Simulation summary

r2SCAN gives rock salt vanadium(III) nitride in #225 an average DOS within approximately ±0.2 eV of the Fermi level of 0.817 states/eV per atom and a Fermi-surface average of v_F of 4.337 10⁵ m/s.
PBE+rVV10L predicts that Pd₄GeTi in #187 (on the lattice of Pd4GeSn) has an average DOS within approximately ±0.2 eV of the Fermi level of 0.771 states/eV per atom.
PBE predicts that Sc2TaNbSe6 in R3 (+3% biaxial strain in the (0001) plane, other dimensions held) has an average DOS within approximately ±0.2 eV of the Fermi level of 0.585 states/eV per atom, a strain energy of 15.33 meV/atom and a direction-averaged in-plane stress σ_ip (positive for tension) of 3.411 GPa.
PBE gives Zr₂Nb₃C₂N₃ in #107 (-1.5% biaxial strain in the (100) plane) an average DOS within approximately ±0.2 eV of the Fermi level of 0.385 states/eV per atom, a strain energy of 8.245 meV/atom and a direction-averaged in-plane stress σ_ip (positive for tension) of -7.660 GPa.
rSCAN predicts that the strontium hafnium copper antimonide SrHfCu₂Sb₄ in #99 (at 4 GPa) has an average DOS within approximately ±0.2 eV of the Fermi level of 0.338 states/eV per atom.
SCAN predicts that intermetallic MnFeNi₆ in #123 (+1% biaxial strain in the (001) plane, other dimensions held) has an average DOS within approximately ±0.2 eV of the Fermi level of 0.435 states/eV per atom, a degree of spin polarisation around E_F of -32.90 % and a maximum local spin moment of 3.651 μB.
revTPSS predicts that the mercury barium copper oxide HgBa₂CuO₄ in #123 has an average DOS within approximately ±0.2 eV of the Fermi level of 0.088 states/eV per atom.
PBEsol gives the titanium niobium silicide TiNbSi₄ in #38 (+3% uniaxial strain along [001], other dimensions held) an average DOS within approximately ±0.2 eV of the Fermi level of 0.449 states/eV per atom, a strain energy of 7.825 meV/atom and a stress along the uniaxial loading direction (positive for tension) of 5.755 GPa.